Calculations on a Zn_{Ga} center in inverse spinel magnesium gallium oxide in Imma (4e site at (0, 0.25, 0.63), most favorable growth conditions for the defect) with r2SCAN with HSE06 band edges (remark: further charges may be stable) yield a formation energy E_f of the defect with charge 0 for a Fermi level at the top of the valence band of 1.60 eV and a formation energy E_f of the defect with charge -1 for a Fermi level at the top of the valence band of 3.12 eV. Calculations on a Si_{B} center in RbZn4(BO3)3 in P2/c (4g (0.19, 0.15, 0.95), in the defect's most favourable growth limit) with r2SCAN with HSE06 band edges (remark: further charges may be stable) yield a formation energy E_f of the defect with charge +1 for a Fermi level at the top of the valence band of -1.81 eV and a formation energy E_f of the defect with charge -1 for a Fermi level at the top of the valence band of 5.10 eV. With r2SCAN+rVV10 with HSE06 band edges, we obtain for a Te_{Sb} center in SrMg2Sb2 in P-3m1 (growth conditions most conducive to defect formation) a formation energy E_f of the defect with charge +1 for a Fermi level at the top of the valence band of -0.62 eV and a formation energy E_f of the defect with charge 0 for a Fermi level at the top of the valence band of 0.85 eV. Calculations on Mg on Lu's site in Lu3Ga5O12 in Ia-3d (in the growth that favours it most) with r2SCAN with HSE06 band edges (remark: further charges may be stable) yield a formation energy E_f of the defect with charge +1 for a Fermi level at the top of the valence band of 3.09 eV, a formation energy E_f of the defect with charge 0 for a Fermi level at the top of the valence band of 2.53 eV and a formation energy E_f of the defect with charge -1 for a Fermi level at the top of the valence band of 3.78 eV. With r2SCAN with HSE06 band edges, we obtain for a V_{Sb} center in double perovskite Sr2YSbO6 (growth conditions most conducive to defect formation) (remark: further charges may be stable) a formation energy E_f of the defect with charge -3 for a Fermi level at the top of the valence band of 14.96 eV, a formation energy E_f of the defect with charge -4 for a Fermi level at the top of the valence band of 17.34 eV and a formation energy E_f of the defect with charge -5 for a Fermi level at the top of the valence band of 20.10 eV. Calculations on As vacancy in In3AsSe6 in P-1 (in the growth that favours it most) with r2SCAN+rVV10 with HSE06 band edges yield a formation energy E_f of the defect with charge +1 for a Fermi level at the top of the valence band of 0.43 eV, a formation energy E_f of the defect with charge 0 for a Fermi level at the top of the valence band of 1.62 eV, a formation energy E_f of the defect with charge -1 for a Fermi level at the top of the valence band of 1.88 eV, a formation energy E_f of the defect with charge -2 for a Fermi level at the top of the valence band of 3.02 eV and a formation energy E_f of the defect with charge -3 for a Fermi level at the top of the valence band of 3.60 eV. Calculations on a Mo_{Ga} center in zinc-blende gallium(III) arsenide (growth conditions most conducive to defect formation) with r2SCAN with HSE06 band edges yield a formation energy E_f of the defect with charge +1 for a Fermi level at the top of the valence band of 1.61 eV, a formation energy E_f of the defect with charge 0 for a Fermi level at the top of the valence band of 2.47 eV, a formation energy E_f of the defect with charge -1 for a Fermi level at the top of the valence band of 3.58 eV and a formation energy E_f of the defect with charge -2 for a Fermi level at the top of the valence band of 5.54 eV. Calculations on a V_{Sb} center in OsSbSe in P21/c (growth conditions most conducive to defect formation) with r2SCAN with HSE06 band edges yield a formation energy E_f of the defect with charge -1 for a Fermi level at the top of the valence band of 4.35 eV, a formation energy E_f of the defect with charge -2 for a Fermi level at the top of the valence band of 5.53 eV and a formation energy E_f of the defect with charge -3 for a Fermi level at the top of the valence band of 6.99 eV. With r2SCAN with HSE06 band edges, we obtain for a V_{F} center in CsAu2F7 in C2/c (Wyckoff position 8f (0.13, 0.03, 0.05), at the chemical potential limit most favorable to the defect) a formation energy E_f of the defect with charge +1 for a Fermi level at the top of the valence band of -0.73 eV, a formation energy E_f of the defect with charge 0 for a Fermi level at the top of the valence band of 0.97 eV and a formation energy E_f of the defect with charge -1 for a Fermi level at the top of the valence band of 4.13 eV. With r2SCAN with HSE06 band edges, we obtain for a H_{i} center in Sr4O(SeO3)Se2 in Pm (growth conditions most conducive to defect formation) a formation energy E_f of the defect with charge +1 for a Fermi level at the top of the valence band of -1.25 eV, a formation energy E_f of the defect with charge 0 for a Fermi level at the top of the valence band of 0.93 eV and a formation energy E_f of the defect with charge -1 for a Fermi level at the top of the valence band of 3.11 eV. Calculations on P vacancy in NaZnP in P4/nmm (in the growth that favours it most) with r2SCAN with HSE06 band edges (remark: further charges may be stable) yield a formation energy E_f of the defect with charge +3 for a Fermi level at the top of the valence band of 0.97 eV, a formation energy E_f of the defect with charge +2 for a Fermi level at the top of the valence band of 0.76 eV, a formation energy E_f of the defect with charge +1 for a Fermi level at the top of the valence band of 0.72 eV, a formation energy E_f of the defect with charge 0 for a Fermi level at the top of the valence band of 1.95 eV and a formation energy E_f of the defect with charge -1 for a Fermi level at the top of the valence band of 3.30 eV. Calculations on Be vacancy in ZnBeGe2N4 in I-4 (in equilibrium with the phases into which the crystal would decompose) with r2SCAN with HSE06 band edges (remark: further charges may be stable) yield a formation energy E_f of the defect with charge -1 for a Fermi level at the top of the valence band of 6.74 eV and a formation energy E_f of the defect with charge -2 for a Fermi level at the top of the valence band of 8.45 eV. With r2SCAN with HSE06 band edges, we obtain for O vacancy in Y4Hf3O12 in P-1 (site 2i at 0.33 0.42 0.53, in the growth that favours it most) (remark: further charges may be stable) a formation energy E_f of the defect with charge +2 for a Fermi level at the top of the valence band of -7.00 eV, a formation energy E_f of the defect with charge +1 for a Fermi level at the top of the valence band of -3.17 eV and a formation energy E_f of the defect with charge 0 for a Fermi level at the top of the valence band of 1.06 eV. Calculations on Sn on In's site in In(NO3)3 in Cc (in equilibrium with the phases into which the crystal would decompose) with r2SCAN with HSE06 band edges yield a formation energy E_f of the defect with charge +1 for a Fermi level at the top of the valence band of -0.22 eV, a formation energy E_f of the defect with charge 0 for a Fermi level at the top of the valence band of 2.77 eV and a formation energy E_f of the defect with charge -1 for a Fermi level at the top of the valence band of 5.48 eV. Calculations on a Zn_{Mg} center in MgZnSe2 in Pmn21 (growth conditions most conducive to defect formation) with r2SCAN+rVV10 with HSE06 band edges yield a formation energy E_f of the defect with charge 0 for a Fermi level at the top of the valence band of -0.02 eV. With r2SCAN+rVV10 with HSE06 band edges, we obtain for a V_{Se} center in Mg2CdSeS2 in Cmc21 (growth conditions most conducive to defect formation) a formation energy E_f of the defect with charge +2 for a Fermi level at the top of the valence band of -1.33 eV, a formation energy E_f of the defect with charge +1 for a Fermi level at the top of the valence band of 0.63 eV, a formation energy E_f of the defect with charge 0 for a Fermi level at the top of the valence band of 1.93 eV, a formation energy E_f of the defect with charge -1 for a Fermi level at the top of the valence band of 5.48 eV and a formation energy E_f of the defect with charge -2 for a Fermi level at the top of the valence band of 9.21 eV. With r2SCAN+rVV10 with HSE06 band edges, we obtain for a V_{Se} center in Ag4Hg3Sn2Se9 in P1 (1a position (-0.04, 0.34, 0.41), optimal growth conditions for forming this defect) (remark: further charges may be stable) a formation energy E_f of the defect with charge +2 for a Fermi level at the top of the valence band of 0.12 eV and a formation energy E_f of the defect with charge 0 for a Fermi level at the top of the valence band of 0.21 eV. With r2SCAN+rVV10 with HSE06 band edges, we obtain for a F_{S} center in palladium thiophosphate in P-3m1 (Wyckoff position 2d (1/3, 2/3, 0.6), most favorable growth conditions for the defect) a formation energy E_f of the defect with charge +1 for a Fermi level at the top of the valence band of -0.45 eV and a formation energy E_f of the defect with charge -1 for a Fermi level at the top of the valence band of 3.30 eV. With r2SCAN with HSE06 band edges, we obtain for a Li_{Si} center in LiSi2N3 in Cmc21 (growth conditions most conducive to defect formation) a formation energy E_f of the defect with charge -2 for a Fermi level at the top of the valence band of 9.05 eV and a formation energy E_f of the defect with charge -3 for a Fermi level at the top of the valence band of 12.41 eV. With r2SCAN+rVV10 with HSE06 band edges, we obtain for a Na_{Sn} center in K3Na2SnP3 in Cmce (growth conditions most conducive to defect formation) (remark: further charges may be stable) a formation energy E_f of the defect with charge +2 for a Fermi level at the top of the valence band of 1.14 eV, a formation energy E_f of the defect with charge +1 for a Fermi level at the top of the valence band of 1.55 eV, a formation energy E_f of the defect with charge 0 for a Fermi level at the top of the valence band of 2.09 eV, a formation energy E_f of the defect with charge -1 for a Fermi level at the top of the valence band of 2.52 eV, a formation energy E_f of the defect with charge -2 for a Fermi level at the top of the valence band of 3.56 eV and a formation energy E_f of the defect with charge -3 for a Fermi level at the top of the valence band of 5.30 eV. With r2SCAN+rVV10 with HSE06 band edges, we obtain for interstitial Li in ZrS2 in R-3m (in the growth that favours it most) a formation energy E_f of the defect with charge +1 for a Fermi level at the top of the valence band of -1.64 eV and a formation energy E_f of the defect with charge 0 for a Fermi level at the top of the valence band of -0.02 eV. Calculations on Dy on Sc's site in ZnSc2O4 in Fd-3m (in the growth that favours it most) with r2SCAN with HSE06 band edges yield a formation energy E_f of the defect with charge +1 for a Fermi level at the top of the valence band of 0.60 eV and a formation energy E_f of the defect with charge 0 for a Fermi level at the top of the valence band of 0.85 eV. With r2SCAN with HSE06 band edges, we obtain for a V_{Ru} center in half-Heusler NbRuSb in F-43m (growth conditions most conducive to defect formation) a formation energy E_f of the defect with charge +2 for a Fermi level at the top of the valence band of 0.79 eV, a formation energy E_f of the defect with charge +1 for a Fermi level at the top of the valence band of 1.79 eV and a formation energy E_f of the defect with charge 0 for a Fermi level at the top of the valence band of 2.81 eV. With r2SCAN with HSE06 band edges, we obtain for a Fe_{Si} center in β-trisilicon tetranitride (growth conditions most conducive to defect formation) a formation energy E_f of the defect with charge -4 for a Fermi level at the top of the valence band of 20.85 eV.